{"compound": "effenbergerite (Han blue)", "method": "r2SCAN+U", "nearest neighbours (Si–O) [Å]": 1.59, "nearest neighbours (Cu–O) [Å]": 1.93, "nearest neighbours (Ba–O) [Å]": 2.73}
{"compound": "Th6Sb3AsP2", "space_group": "C2/m, #12", "method": "r2SCAN+rVV10", "volume [Å³/atom]": 29}